DFT results

Q: What does RPBE//rev-vdW-DF2 give for the surface reaction Al(CH3)Cl_ads → AlCl_ads + CH3_ads over Mo(321) (remark: this method puts whole depositions too far uphill)?
A: The reaction energy (each species adsorbed separately) is -0.78 eV.

Q: What does rev-vdW-DF2//r2SCAN+rVV10 give for the reaction Ga(C2H5)3(g) → Ga(C2H5)2* + C2H5* (dissociative adsorption) at the two atoms of one dimer (bare Si and bare Si) on otherwise Cl-covered Si(001)-2×1 (2.36 nm² cell) (remark: not checked against measurements)?
A: The reaction energy (from the separated reactants to the product) is -2.77 eV.

Task: estimate the r2SCAN+rVV10 result for the reaction O-H* + (O)2GaMe* → (O)3Ga* + CH4 (later ligand exchange; following O-H* + GaMe3 → O-GaMe2* + CH4 and then O-H* + O-GaMe2* → (O)2GaMe* + CH4; the grafted Ga is bonded to two O of the surface) on amorphous SiO2 surface bearing 4.1 OH groups per nm² (1.45 nm² surface cell) (remark: not checked against measurements; may be largely strain; one patch of a glass that a learned potential made).
Answer: reaction energy (to the separated products) 1.45 eV, reaction energy (to the adsorbed products, before desorption) 1.16 eV and desorption energy of the gaseous product 0.28 eV

Q: What does rev-vdW-DF2 give for NH* dissociation to H* and N* on the Si-terminated NiSi2(111) surface (remark: not checked against measurements)?
A: The reaction energy (each species adsorbed separately) is 0.71 eV.